DFT results

- rhombohedral ZnAgF₃ (space group #148): r²SCAN highest phonon frequency 446 cm-1, highest longitudinal phonon frequency at gamma 446 cm-1, mean phonon frequency 209 cm-1, Debye temperature of the mean phonon frequency 401 K, widest phonon gap 8 cm-1, zero point energy 38.9 meV/atom
- hexagonal tungsten bronze-type aluminium trifluoride, absolute temperature 300 K: r²SCAN lattice thermal conductivity within one 100 nm grain (a) 8.1 W/(m K), lattice thermal conductivity within one 100 nm grain (b) 7.1 W/(m K), lattice thermal conductivity within one 100 nm grain (c) 11 W/(m K)